r2SCAN meta-GGA gives rhombohedral Zn2Ti5C3 (R-3m) a volume of 13 Å³/atom.